{"formula": "PoS2", "sg": "C2/m", "xc": "r2SCAN+SOC", "valence spin splitting [meV]": 0.00, "valence spin splitting coefficient α [eV Å]": 0.00, "conduction spin splitting [meV]": 0.00, "conduction spin splitting coefficient α [eV Å]": 0.00}
{"formula": "KCaAsS4", "sg": "P21/m", "xc": "r2SCAN+SOC", "valence spin splitting [meV]": 0.00, "valence spin splitting coefficient α [eV Å]": 0.00, "conduction spin splitting [meV]": 0.00, "conduction spin splitting coefficient α [eV Å]": 0.00}
{"formula": "GaRh2Nb2Sb", "sg": "I-42d", "xc": "r2SCAN+SOC", "valence spin splitting [meV]": 0.00, "valence spin splitting coefficient α [eV Å]": 0.06, "conduction spin splitting [meV]": 0.00, "conduction spin splitting coefficient α [eV Å]": 0.07}
{"formula": "Sr2AsH", "sg": "P21/c", "xc": "r2SCAN+SOC", "valence spin splitting [meV]": 0.00, "valence spin splitting coefficient α [eV Å]": 0.00, "conduction spin splitting [meV]": 0.00, "conduction spin splitting coefficient α [eV Å]": 0.00}